Computed values

r2SCAN run on NiPt3 (P63/mmc) finished: formation energy from the elements = -0.03 eV/atom
r2SCAN run on Au3 Cu1 Pa2 (Fmmm, no. 69) finished: formation energy from the elements = -0.46 eV/atom
r2SCAN run on As1 Bi3 In1 Y4 (P4/nmm, no. 129) finished: formation energy from the elements = -1.08 eV/atom
HSE06 run on Ga2Al5IrO12 (R3) finished: formation energy from the elements = -2.49 eV/atom
PBEsol run on KCuTe (P213) finished: formation energy from the elements = -0.48 eV/atom
HSE06+D3 run on Ag2CdSiSe3S (Cm) finished: formation energy from the elements = -0.44 eV/atom
r2SCAN run on Cr1 O6 Ti2 (P42/mnm, no. 136) finished: formation energy from the elements = -2.89 eV/atom
r²SCAN+rVV10 run on AlNbCl8 (C2/m) finished: formation energy from the elements = -1.67 eV/atom
HSE06 run on Hf1 O3 Pb1 (R-3, no. 148) finished: formation energy from the elements = -2.57 eV/atom
HSE06 run on K1 Mo2 Nb3 O14 (R-3m, no. 166) finished: formation energy from the elements = -2.42 eV/atom
r2SCAN run on F6 Ge1 Ti1 (P213, no. 198) finished: formation energy from the elements = -3.09 eV/atom
r2SCAN run on beta′-MoO3 finished: formation energy from the elements = -2.07 eV/atom [experiment: MoO3 (orthorhombic MoO3 type, Pnma): formation enthalpy -180.3 kcal/mol (298 K)]